According to HSE, hexagonal MoRu5 [P-62m] has a minimum optical phonon frequency ω_min at the Γ point (imaginary modes negative) of 160.0 cm-1.

According to MACE-MPA-0 (machine-learned potential), orthorhombic AlInPSb [P222_1] (keeping the InAlAsSb lattice) has a minimum optical phonon frequency ω_min at the Γ point (imaginary modes negative) of 55.15 cm-1.

At the r²SCAN level, Al4GaN5 [Immm] (-3.6% biaxial strain in the (001) plane, other dimensions held) shows a minimum optical phonon frequency ω_min at the Γ point (imaginary modes negative) of 191.6 cm-1, an orientationally averaged electronic relative permittivity εr,∞ of 4.930 and a polarization-averaged long-wavelength refractive index of 2.220.

According to GFN1-xTB (tight binding), cubic C4NbV3 [Pm-3m] has a minimum optical phonon frequency ω_min at the Γ point (imaginary modes negative) of 171.6 cm-1.

According to BEEF-vdW, rhombohedral AsCd4P2Rb [R-3m] (+1.5% (0001) biaxial strain) has a minimum optical phonon frequency ω_min at the Γ point (imaginary modes negative) of 34.32 cm-1.

According to GGA-PBEsol, monoclinic K2S4SnTh [P2/m] has a minimum optical phonon frequency ω_min at the Γ point (imaginary modes negative) of 50.12 cm-1, an orientationally averaged electronic relative permittivity εr,∞ of 6.091 and a polarization-averaged long-wavelength refractive index of 2.468.

According to SevenNet-0 (machine-learned potential), TiAlC2 [P4/mmm] has a minimum optical phonon frequency ω_min at the Γ point (imaginary modes negative) of 221.4 cm-1.

At the EAM (force field) level, rhombohedral TaW4 [R-3m] (-1% (11-20) biaxial strain) shows a minimum optical phonon frequency ω_min at the Γ point (imaginary modes negative) of 141.2 cm-1.

At the HSE level, Ta2PtGa3 [R-3m] shows a minimum optical phonon frequency ω_min at the Γ point (imaginary modes negative) of 31.02 cm-1.

According to GGA-PBEsol, tetragonal IrPtW2 [P4/mmm] has a minimum optical phonon frequency ω_min at the Γ point (imaginary modes negative) of 99.76 cm-1, a 300 K lattice-scattering resistivity in the basal plane of 13.94 μΩ cm, a phonon-limited resistivity along the c axis at 300 K of 34.21 μΩ cm, a total EPC strength λ of 0.735 and an electronic mean free path at T = 300 K of 8.019 nm.

According to PET-MAD-S 1.6 (machine-learned potential), rhombohedral ordered Ge0.5Si3.5C [R3m] (-2% (0001) biaxial strain) has a minimum optical phonon frequency ω_min at the Γ point (imaginary modes negative) of 80.92 cm-1.

According to r²SCAN, monoclinic As2SbSc6Se3 [C2/m] has a minimum optical phonon frequency ω_min at the Γ point (imaginary modes negative) of 80.09 cm-1.